Task: estimate the GGA-PBEsol result for RbAsCl4 (C2).
Answer: lowest optical phonon at the zone centre (negative if imaginary) 43.46 cm⁻¹

Task: estimate the MACE-MPA-0 (machine-learned potential) result for Mg4STe3 (R3m).
Answer: elastic constant C44 11.26 GPa, Poisson's ratio (Hill average) 0.350, longitudinal speed of sound in a polycrystal 4.260 km/s, transverse speed of sound in a polycrystal 2.045 km/s and elastic Debye temperature 216.9 K

Task: estimate the r²SCAN result for Pt5PbP (P4/mmm) ((110)-plane biaxial strain: +1.2%).
Answer: density of states within about 0.2 eV of the Fermi level 0.334 states/eV per atom, energy relative to the unstrained cell 5.169 meV/atom and mean in-plane stress, positive in tension 4.077 GPa

Q: What does MACE-MPA-0 (machine-learned potential) give for Ba2SrUO6 (R-3)?
A: The volume is 18.0 Å³ per atom.

Task: estimate the r²SCAN result for Re3Pt12Cu (P4/mmm) (+4.5% shear strain between [001] and [100]).
Answer: density of states within about 0.4 eV of the Fermi level 1.102 states/eV per atom, energy relative to the unstrained cell 11.86 meV/atom and shear stress 5.698 GPa

Task: estimate the rev-vdW-DF2 result for PtPdSe3S (P1) (remark: doubtful: it relaxed to a cell whose proportions differ from the given one's by over 8%).
Answer: energy of formation -0.31 eV per atom

Q: What does r²SCAN give for Sn4N2TeSe (P-6m2) (remark: doubtful)?
A: The density of states within about 0.2 eV of the Fermi level is 0.374 states/eV per atom.

Task: estimate the SevenNet-l3i5 (machine-learned potential) result for AuAgO2 (R-3m) (remark: doubtful: the cell is unstable against strain in DFT).
Answer: elastic constant C11 -126.6 GPa, elastic constant C12 354.8 GPa, elastic constant C13 127.5 GPa, elastic constant C33 291.3 GPa and elastic constant C44 -40.95 GPa